Simulation summary

Formula, Symmetry, System, Functional, Remark, Result
CsCl-type RuSi, Pm-3m, -, GGA-PBE, -, shear modulus (Hill average) 103.8 GPa; Young's modulus (Hill average) 274.1 GPa; elastic constant C11 496.9 GPa; elastic constant C12 132.8 GPa; elastic constant C44 69.99 GPa; Poisson's ratio (Hill average) 0.320
ordered SnS1.25Se0.75, -, "two-dimensional crystal, +1% uniaxial strain in its plane, at right angles to a shortest lattice vector", optB86b-vdW, doubtful, ionization energy 6.23 eV